| Formula | Case | Method | Remark | C_Q(¹⁷O) [MHz] |
|---|---|---|---|---|
| a-InGaZnO4 | O atom (bonded to 1 In, 1 Ga and 1 Zn; 3.03 Å from the defect) at an O vacancy holding two H (charge 0; as two H on metals; the missing O was bonded to 2 Ga and 1 Zn; nearest metals Ga at 1.7 Å, Ga at 1.9 Å, Zn at 2.0 Å, Zn at 3.8 Å and In at 3.9 Å) | LAK on r2SCAN geometries | such values missed their lab check; a learned potential made the glass | 4.29 |